Computed values

compound  functional  remark  result
I41md TaP (001)/Cmcm SnSe (010)  r²SCAN+rVV10  -  closest atomic contact across the interface 2.68 Å; interfacial dipole energy 0.902 eV
Hf2Nb2O9/4H-SiC interface  r²SCAN  a learned potential made the glass  gate insulator density ρ_ins 5.62 g/cm³; ε_inf (insulator) 3.86